Calculations on LaMnFeP₂ [I4̄m2] with r2SCAN yield a density of states at the Fermi energy of 0.38 per eV per atom. Calculations on SrNiIn2 [Cmcm] with r2SCAN yield a density of states at the Fermi energy of 0.56 per eV per atom.